Computed values

crystal, space group, system, method, remark, result
Y₂S₃ (yttrium sulfide), "Pnma, #62", "As(S) (5-fold site), x_As = 4.17%", DFT-r2SCAN, -, unit-cell edge length a 10.66 Å; unit-cell parameter b 3.884 Å; cell parameter along the c axis 10.54 Å; mean dopant–neighbour distance over the 5 closest atoms 2.899 Å; relative change in volume per atom 0.750 %
MgCo6P4, P-6m2, "As substituting for P (9-fold site), 1 in 12", r2SCAN+rVV10, -, substitutional energy 1.47 eV
orthorhombic Cl₂Pb, -, "(110) face, 5.4 Å slab", DFT-PBEsol, -, average nearest-neighbor distance ⟨d_NN⟩ 2.741 Å; film thickness measured between the outermost atomic centers 6.231 Å; shortest interatomic distance 2.688 Å
Sr3MgPd3, Cmcm, -, PET-MAD-S 1.6 (machine-learned potential), -, volume 26.1 Å^3/atom
HfRh₂Ga intermetallic, "I4/mmm, #139", "Ni(Rh), 1 out of 16", DFT-PBEsol, -, substitutional energy 0.98 eV
SnC5Si2, I-4, -, GFN1-xTB (tight binding), -, single-crystal elastic constant C33 395.7 GPa; single-crystal elastic constant C44 183.5 GPa; highest Γ-point phonon frequency of the simulation cell 950.1 cm^-1; ν (Hill average) 0.245; empirically estimated Vickers hardness 22.45 GPa; longitudinal acoustic velocity (polycrystalline average) 9.517 km s⁻¹
Cl₂Cs₂F₄Rh, "I4/mmm, #139", "(100) face, 3.5 Å slab", DFT-HSE06, -, surface energy per unit area 0.14 J/m²
Zr4Al, I4/m, "(110) surface, 19.8 Å film", vdW-DF3-opt1, -, electron work function 3.56 eV
Ta₈Pt intermetallic, "Fmmm, #69", -, r2SCAN+SOC, -, volume 17.6 Å^3/atom
TiCo₃ intermetallic, "P6₃/mmc, #194", -, DFT-PBEsol, -, electronic DOS in a window of about ±0.4 eV centered on the Fermi energy 1.224 states/eV per atom; spin polarisation near the Fermi level -51.31 %; max. atomic spin moment m_s 1.085 μ_B
Ti₆Ga₂O (titanium gallium oxide), "Fm3̄m, #225", "(111) face, 18.5 Å slab", DFT-r2SCAN, -, average nearest-neighbor distance ⟨d_NN⟩ 2.259 Å; film thickness measured between the outermost atomic centers 16.59 Å; shortest interatomic distance 2.057 Å
Ti₃Ru intermetallic, "P4/mmm, #123", -, WC, -, electronic DOS in a window of about ±0.2 eV centered on the Fermi energy 1.280 states/eV per atom; average v_F 2.765 10⁵ m/s
COZr₄, "Pnc2, #30", -, DFT-r2SCAN, -, unit-cell edge length a 5.734 Å; unit-cell parameter b 5.283 Å; cell parameter along the c axis 6.515 Å
LiSnS₂ (lithium tin sulfide), "R3̄m, #166", "(101̄0) face, 4.3 Å slab", r2SCAN+D3(BJ)-ATM, doubtful: a label or description may not fit the structure that was computed, calculated direct band gap 1.279 eV
Mg₄RhAu₂Ag intermetallic, "R3̄m, #166", -, DFT-r2SCAN, -, unit-cell edge length a 4.543 Å; cell parameter along the c axis 22.49 Å; crystallographic density D_x 8.698 g/cm³; average nearest-neighbor distance ⟨d_NN⟩ 2.737 Å; shortest interatomic distance 2.725 Å
δ-Al₃Ni₂, "P3̄m1, #164", "Si(Ni), 1 out of 18", DFT-r2SCAN, -, electronic DOS in a window of about ±0.4 eV centered on the Fermi energy 0.221 states/eV per atom
D019 YAl3, P63/mmc, "Ga substituting for Al, 1 in 18", DFT-r2SCAN, -, substitutional energy -0.17 eV
CMo₂Si, "P6̄m2, #187", "(112̄0) face, 8.9 Å slab", HISS, -, electronic DOS in a window of about ±0.2 eV centered on the Fermi energy 0.325 states/eV per atom
NbPt₄Pd₂ intermetallic, "C2/m, #12", -, DFT-HSE06, doubtful: it includes the strain energy of another functional's geometry, E_form -0.48 eV atom⁻¹
Hf₅N₄ (hafnium nitride), "I4/m, #87", -, DFT (LDA), -, electronic DOS in a window of about ±0.2 eV centered on the Fermi energy 0.440 states/eV per atom
SrPdNiGa₅ intermetallic, "Imm2, #44", -, DFT-PBEsol, -, volume 17.7 Å^3/atom
CdMgHgZnS4, C2, -, PET-OMAD-S (machine-learned potential), -, volume 22.8 Å^3/atom
Ni₄Cu₃In₃ intermetallic, "P3̄m1, #164", "Au(Cu) (6-fold site), 1 out of 9", BLYP, doubtful: it includes the strain energy of another functional's geometry, substitutional energy -0.01 eV
K₂NaIrH₆ (potassium sodium iridium hydride), "Fm3̄m, #225", -, SevenNet-l3i5 (machine-learned potential), without LO-TO splitting, highest-frequency Γ mode without LO–TO splitting 2083 cm^-1